Computed values

We ran r2SCAN+rVV10 on Pb5ZrTi4O15 (space group Cmm2) and found that its modulus of elasticity in shear is 56 GPa and its elastic modulus (E) is 144 GPa.
When SrCrO(BO3) (space group No. 62) is calculated with r2SCAN+U, the modulus of elasticity in shear is 68 GPa and the elastic modulus (E) is 174 GPa.
When K2PdO2 (space group No. 71) is calculated with r2SCAN meta-GGA, the modulus of elasticity in shear is 21 GPa and the elastic modulus (E) is 56 GPa.
When ordered ZnTe0.5S0.5 (space group No. 160) is calculated with r2SCAN+rVV10, the modulus of elasticity in shear is 29 GPa and the elastic modulus (E) is 75 GPa.